amorphous InGaZnO$_4$ with a low mass density of 4.75 g cm⁻³, O atom (neighbours Zn at 1.89 Å (which has 4 O), In at 2.07 Å (5 O), In at 2.23 Å (5 O)), defect-free quenched configuration #6, spectral broadening 1 eV, measured ZnO peak used as the energy calibration standard by r2SCAN with half a core hole (remark: not checked against measurements; a learned potential made the glass) => O K-edge XANES peak height (absolute cross section, peak 1 of 3) 0.82 Mb, maximum cross-section σ$_{max}$ of O K-edge absorption peak 2 of 3 0.99 Mb, O K-edge absorption cross section at the 3rd of 3 peaks 0.81 Mb